crystal, symmetry, case, theory, remark, result
Ga1 In1 O4 Zn1, P2/m, "N incorporated on the O sublattice next to N incorporated on the O sublattice, Ga and Zn ordered in rows, charge +2, spin 1, on the O site with 2 Ga and 2 Zn at a mean 1.99 Å and the O site with 3 In and 1 Zn at a mean 2.12 Å, about C1 symmetry, nucleus: O with 2 Ga at 1.90 to 1.96 Å and 2 Zn at 2.02 to 2.10 Å, 3.64 Å from the atom with the most spin", DD-PBE0 on HSE06 geometries, the ground state is unsure, ¹⁷O isotropic hyperfine coupling constant -6.36 MHz; ¹⁷O dipolar hyperfine coupling T (A∥ = a_iso + 2T) -1.42 MHz; CQ(¹⁷O) 3.52 MHz; atomic spin population (Voronoi partitioning) 0.015 electrons
"initially bare Au(111), after adsorbing 27.5 F per nm²", -, 0.87 nm² cell, r2SCAN+rVV10, "a rebuilt layer, which a real surface needn't reach; this method missed its lab check on level shifts", "work function 7.51 eV; modification-induced work function change, ΔΦ 2.24 eV"
uncovered (110) face of tantalum, -, "C atom (in C14H17Ru; bonded to H and 2 C, and to 3 Ta of the surface) of reacted Ru(EtCp)2 (split into C14H17Ru (on Ta) and H (on Ta)), coverage 0.81 per nm²", r2SCAN on r2SCAN+rVV10 geometries, other products may be lower, ground-state partial charge on C from Bader analysis -0.52 e; Bader charge of C with the core hole (hole charge included) -1.26 e; Bader electrons gained by the adsorbate upon core-hole creation (overestimates the charge transfer) 0.81
monoclinic HfO2, P2_1/c, "Ni interstitial, net spin 0 μB at charge 0 and 1 μB at charge -1", r2SCAN + one-dimensional multiphonon theory with HSE06 coupling, "one charge is never the lowest (negative U); one charge would lose its carrier to a band; from an extrapolated curve; such values missed their lab check badly, and real capture can be far faster", "direct multiphonon-emission cross section for conduction-band electron capture at 300 K, q = 0 8.2e-18 cm²"